rev-vdW-DF2 run on WMoO6, 2D sheet, +1.5% uniaxial strain along a shortest lattice vector, other dimensions held (remark: doubtful) finished: IP = 8.18 eV
PBE run on WS2, sheet, on the lattice of WSe2 finished: IP = 5.35 eV
PBE+SOC run on PtSe2, sheet finished: IP = 5.53 eV
PBE run on GeTe, sheet finished: IP = 4.26 eV
PBEsol run on SnGeSe2, 2D sheet, +1.6% uniaxial strain in its plane, at right angles to a shortest lattice vector (remark: doubtful: the k-points may have missed a band edge, or a crossing of bands) finished: IP = 4.22 eV
r²SCAN run on VCrCl6, 2D sheet, +1% uniaxial strain in its plane, at right angles to a shortest lattice vector finished: IP = 6.59 eV
SCAN run on BiSbSe3, sheet, +3% biaxial strain in its plane finished: IP = 5.91 eV
revPBE+SOC run on WMoS4, 2D sheet, -0.75% uniaxial strain in its plane, at right angles to a shortest lattice vector finished: IP = 5.60 eV
AM05 run on ScSbTe3, 2D sheet (remark: doubtful) finished: IP = 4.40 eV
WC run on ScBiTa2O4S4, 2D sheet (remark: doubtful) finished: IP = 5.44 eV
LDA run on SnSSe, 2D sheet, +3% biaxial strain in its plane (remark: doubtful) finished: IP = 6.71 eV
PBEsol run on Hf2SSe3, 2D sheet finished: IP = 5.55 eV
PBEsol run on Bi3SbTe6, 2D sheet finished: IP = 5.24 eV
optB88-vdW run on Bi2Al2As3I3, 2D sheet (remark: doubtful) finished: IP = 5.35 eV
PBEsol run on HfTiS4, 2D sheet, +3% biaxial strain in its plane finished: IP = 6.34 eV
LDA run on CdSeMoO6, 2D sheet finished: IP = 8.71 eV
LDA run on InSe, sheet finished: IP = 6.11 eV
PBE run on tungsten ditelluride, 2D sheet, +1.5% biaxial strain in its plane finished: IP = 4.75 eV
PBE run on manganese(II) bromide, 2D sheet, +1.5% biaxial strain in its plane finished: IP = 6.11 eV
PBE+SOC run on SbNbC2, 2D sheet, -2.4% uniaxial strain in its plane, at right angles to a shortest lattice vector (remark: doubtful) finished: IP = 5.76 eV
TPSS run on gold(I) bromide, 2D sheet, +1.5% uniaxial strain in its plane, at right angles to a shortest lattice vector finished: IP = 5.42 eV
PBE run on Mg2SnSe6O, 2D sheet (remark: doubtful) finished: IP = 6.09 eV
r²SCAN run on H2CdO2, 2D sheet, +2% biaxial strain in its plane finished: IP = 4.77 eV
LDA run on Sb2Se2Te, 2D sheet (remark: doubtful) finished: IP = 5.13 eV